First-principles data

At the HSE06 level, a sodium atom occupying an indium lattice site (6-fold site) in Pt2In3 [No. 164] (1-in-18 replacement) shows a DOS within ~0.4 eV of EF of 0.200 states/eV per atom. At the EAM (force field) level, a (10-10)-oriented NiCuAl4 surface [No. 164] (7.3 Å thick) shows a specific surface energy of 1.23 J m⁻². According to rVV10, a neutral sulfur vacancy defect (site 1 of 5) in TiPt4S10 [No. 164] (45-atom host supercell) has a DOS within ~0.4 eV of EF of 0.237 states/eV per atom. According to PET-MAD-S 1.6 (machine-learned potential), an arsenic atom occupying a titanium lattice site in C11b Ti2Pd (1-in-18 replacement) has a substitution energy of -0.43 eV. At the PBEsol level, a neutral Ba vacancy (next to 2 Al and 10 Ga) in Ba2Ga3Al [Fmmm] (24-atom cell, from the pure elements) shows a formation energy E_f of 3.19 eV. According to MEAM (force field), Mn3CoFe6Ni6 [No. 107] has a compression modulus of 174 GPa. According to PET-MAD-S 1.6 (machine-learned potential), a neutral titanium vacancy defect in TiTa2Nb3C3 [No. 146] (vs. pure elements, 36 atoms/cell) has a formation energy E_f of 4.88 eV. According to HSE06, Ag7Cu3 [Amm2] has a DOS within ~0.2 eV of EF of 0.230 states/eV per atom.